First-principles data

| crystal | space group | theory | result |
|---|---|---|---|
| GeAt2(0001) surface | P-3m1 | r2SCAN+rVV10 | ionization potential 5.5 eV |
| SiTeS4 | P1 | r2SCAN+rVV10 | mass per unit volume 2.81 g/cm³; formation energy with respect to competing phases 23 meV atom⁻¹; atomization energy per atom 3.62 eV/atom |
| TiMoO4F2 | P21/m | r2SCAN+rVV10 | modulus of rigidity 49 GPa; modulus of elasticity 115 GPa |
| intermetallic Ca3Ru | R-3m | r2SCAN | cell volume per atom 36 Å³/atom |
| intermetallic Mn2IrPd | P4/mmm | r2SCAN | ΔHf -0.3 eV/atom |
| Pa2GeTe | R-3m | r2SCAN+rVV10 | magnetic moment per atom 0.0 μB/atom |
| MgSn2Sb2 | P-3m1 | r2SCAN+rVV10 | ΔHf -0.1 eV/atom |
| Rb2GeIr3O12 | R-3m | r2SCAN | cell volume per atom 14 Å³/atom |